Q: What does PBE give for cubic gallium lead bismuth oxide GaPb2BiO6 in Fm-3m, cubic?
A: The lowest optical-branch frequency at the BZ center (negative for an imaginary mode) is -176.9 cm^-1.